{"formula": "Nd2H2SeS", "sg": "P-3m1, no. 164", "xc": "DFT-r2SCAN", "enthalpy of formation [eV per atom]": -1.7}
{"formula": "ScCu6Ga4", "sg": "P-6m2, no. 187", "xc": "DFT-r2SCAN", "average QTAIM atomic volume of Sc [Å3]": 12.5, "average QTAIM atomic volume of Cu [Å3]": 13.8, "average QTAIM atomic volume of Ga [Å3]": 15.2}
{"formula": "ordered TlIn0.5Ga0.5I2", "sg": "P2/m, no. 10", "xc": "r2SCAN+rVV10", "average net Bader charge per Tl atom [e]": 0.58, "average net Bader charge per In atom [e]": 0.63, "average net Bader charge per Ga atom [e]": 0.58, "average net Bader charge per I atom [e]": -0.59}
{"formula": "Ca3Ni3Ga8", "sg": "Immm, no. 71", "xc": "DFT-r2SCAN", "density of electronic states at εF [per eV per atom]": 0.35}
{"formula": "Ba4Os6O18Cl", "sg": "I23", "xc": "DFT-r2SCAN", "average QTAIM atomic volume of Ba [Å3]": 23.0, "average QTAIM atomic volume of Os [Å3]": 10.6, "average QTAIM atomic volume of O [Å3]": 12.6, "average QTAIM atomic volume of Cl [Å3]": 29.9}
{"formula": "Pr2Hf2O5S2", "sg": "I4/mmm, no. 139", "xc": "DFT-r2SCAN", "average net Bader charge per Pr atom [e]": 2.09, "average net Bader charge per Hf atom [e]": 2.68, "average net Bader charge per O atom [e]": -1.38, "average net Bader charge per S atom [e]": -1.33}
{"formula": "Co3Te8", "sg": "R-3, no. 148", "xc": "DFT-r2SCAN", "enthalpy of formation [eV per atom]": -0.1}
{"formula": "Nb2Fe3Zn", "sg": "R-3m, no. 166", "xc": "DFT-r2SCAN", "density of electronic states at εF [per eV per atom]": 0.77}
{"formula": "HfCo4Cu", "sg": "F-43m, no. 216", "xc": "DFT-r2SCAN", "absorption cross section per unit volume of a small sphere in water from 400 to 700 nm [μm²/μm³]": 15, "absorption cross section per unit volume of a small sphere in water from 700 to 1350 nm [μm²/μm³]": 3.6}
{"formula": "Ca2Ag3InGa4", "sg": "P-4m2, no. 115", "xc": "DFT-r2SCAN", "Ag 4d electron count per atom (filled states)": 9.7, "barycentre of the filled part of the Ag 4d band referenced to the Fermi energy [eV]": -5.35, "In 5s electron count per atom (filled states)": 1.0, "barycentre of the filled part of the In 5s band referenced to the Fermi energy [eV]": -6.15, "In 5p electron count per atom (filled states)": 2.3, "barycentre of the filled part of the In 5p band referenced to the Fermi energy [eV]": -3.52}
{"formula": "ordered KI0.5Br0.5", "sg": "R-3m, no. 166", "xc": "r2SCAN+rVV10", "average net Bader charge per K atom [e]": 0.83, "average net Bader charge per I atom [e]": -0.82, "average net Bader charge per Br atom [e]": -0.85}
{"formula": "La5PS4", "sg": "I4/mmm", "xc": "r2SCAN+rVV10", "ε1 at 633 nm": -0.27, "imaginary dielectric function ε2(633 nm)": 2.3}